Within HSE06 hybrid DFT, interstitial oxygen in low-density amorphous InGaZnO$_4$ (4.75 g/cm³) (at a site where it rests at charge 0 as a peroxide ion, with O bonded to Ga at 1.89 Å, In at 2.15 Å, and O bonded to Zn at 2.05 Å, In at 2.22 Å) (remark: a learned potential made the glass; not checked against measurements, and a related check on crystals missed; a single hole may be bound too weakly; one site in one model; includes a lasting rearrangement of the glass; a lower form of another sort isn't counted) is found to have a (0/-) charge transition level below the CBM of 0.74 eV, a (-/2-) charge transition level below the CBM of 1.78 eV, a (0/-) charge transition level above the VBM of 1.86 eV and a (-/2-) charge transition level above the VBM of 0.83 eV.
Within r²SCAN+rVV10, the reaction O-H* + Ru(tmm)(CO)3 → O-Ru(CO)3(tmm·H)* (Ru(tmm)(CO)3 = tricarbonyl(trimethylenemethane)ruthenium) at a full inhibitor layer of CF3COOH (bound by CF3COOH + OH* → C2O2F3* + H2O; 3.4 per nm²) on amorphous SiO$_2$ with 4.1 OH/nm² (1.45 nm² cell) (remark: not checked against measurements; a higher saddle may lie on the way; from a constrained structure, not a true saddle; one patch of a glass that a learned potential made; the slab has a lower form) is found to have a ΔE$_{TS}$ (vs. separated reactants) of 1.21 eV, an activation barrier from the adsorbed state of 1.85 eV and an inhibitor-induced shift in transition-state energy (inhibited minus uninhibited surface, each at its best site) of 1.04 eV.